Crystal, Space group, Method, Formation energy [eV atom⁻¹], lab value
Zr5CN4, No. 166, r2SCAN, -1.77, -
PbO, Aem2, r2SCAN, -1.23, "PbO (α, tetragonal, P4/nmm): formation enthalpy = -219 kJ/mol"
Cu3Bi3O11, No. 201, r2SCAN, -0.71, -
HfAl39N40, No. 8, r2SCAN, -1.60, -